Computed values

HfSnS<sub>3</sub> (Pnma, #62), gap: HSE06, wavelength: 589, thickness: 500 / r2SCAN+rVV10 with independent particles and HSE06's gap, at long wavelengths / long-wavelength refractive index (IPA): 2.87 / long-wavelength birefringence in the independent-particle approximation: 0.079
Cu16InAl15Se24S8 (P1), gap: own, wavelength: 589, thickness: 500 / r2SCAN with independent particles and B3LYP's gap, at long wavelengths / long-wavelength refractive index (IPA): 2.42 / long-wavelength birefringence in the independent-particle approximation: 0.033
CsSrP (P4/nmm, #129), gap: HSE06, wavelength: 589, thickness: 500 / r2SCAN with independent particles and HSE06's gap, at long wavelengths / long-wavelength refractive index (IPA): 2.35 / long-wavelength birefringence in the independent-particle approximation: 0.018
orthorhombic perovskite CaTiO<sub>3</sub>, gap: G0W0, wavelength: 589, thickness: 500 / r2SCAN with independent particles and G0W0's gap, at long wavelengths / long-wavelength refractive index (IPA): 2.20 / long-wavelength birefringence in the independent-particle approximation: 0.004; vs experiment: refractive index = 2.34 (perovskite, mean index), size of the birefringence = 0.017 (perovskite, at 589 nm)
Bi12FeTa3O28 (P1), gap: HSE06, wavelength: 589, thickness: 500 / r2SCAN with independent particles and HSE06's gap, at long wavelengths / long-wavelength refractive index (IPA): 2.65 / long-wavelength birefringence in the independent-particle approximation: 0.092
Ag<sub>7</sub>CuCr<sub>8</sub>Hf<sub>8</sub>S<sub>32</sub> (Fmm2, #42), gap: HSE06, wavelength: 589, thickness: 500 / r2SCAN with independent particles and HSE06's gap, at long wavelengths / long-wavelength refractive index (IPA): 2.90 / long-wavelength birefringence in the independent-particle approximation: 0.048
ZrSnO4 (Cmmm), gap: HSE06, wavelength: 589, thickness: 500 / r2SCAN with independent particles and HSE06's gap, at long wavelengths / long-wavelength refractive index (IPA): 1.99 / long-wavelength birefringence in the independent-particle approximation: 0.116
Mn<sub>2</sub>TiO<sub>4</sub> (P4<sub>3</sub>22, #95), gap: HSE06, wavelength: 589, thickness: 500 / r2SCAN+U with independent particles and HSE06's gap, at long wavelengths / long-wavelength refractive index (IPA): 2.15 / long-wavelength birefringence in the independent-particle approximation: 0.018
BaSn3O4 (P-62c), gap: G0W0, wavelength: 589, thickness: 500 / r2SCAN+rVV10 with independent particles and G0W0's gap, at long wavelengths / long-wavelength refractive index (IPA): 2.27 / long-wavelength birefringence in the independent-particle approximation: 0.065
Li<sub>3</sub>UO<sub>4</sub> (I4/mmm, #139), gap: HSE06, wavelength: 589, thickness: 500 / r2SCAN with independent particles and HSE06's gap, at long wavelengths / long-wavelength refractive index (IPA): 1.90 / long-wavelength birefringence in the independent-particle approximation: 0.101